Computed values

Task: estimate the GGA-PBEsol result for BaPdAg2 [R-3m].
Answer: mean density of states in a window of roughly ±0.2 eV centred on E_F 0.406 states/eV per atom, Fermi velocity averaged over the Fermi surface 6.240 10⁵ m/s, G_Hill 18.44 GPa, E_VRH 49.45 GPa, elastic tensor component C11 118.3 GPa and elastic tensor component C12 52.31 GPa

Task: estimate the vdW-DF-C09 result for a (11-20)-oriented surface of Ru2IrCo4 [R3m, no. 160] (5.2 Å slab).
Answer: mean density of states in a window of roughly ±0.2 eV centred on E_F 1.460 states/eV per atom, spin polarization P close to the Fermi level -15.12 % and maximum spin magnetic moment on a single atom 1.761 μB

Q: What does WC give for a (010) slab of MgTiAu4 (approximately 9 Å in thickness, {001}-oriented in the parent tetragonal frame, copper in place of the outermost gold)?
A: The mean density of states in a window of roughly ±0.2 eV centred on E_F is 0.706 states/eV per atom, the spin polarization P close to the Fermi level is 33.61 % and the maximum spin magnetic moment on a single atom is 1.019 μB.

Q: What does r2SCAN+D3(BJ) give for a (100)-oriented surface of Sr2MgIn2 [P4/mbm, no. 127] (11.9 Å slab)?
A: The mean density of states in a window of roughly ±0.2 eV centred on E_F is 0.627 states/eV per atom.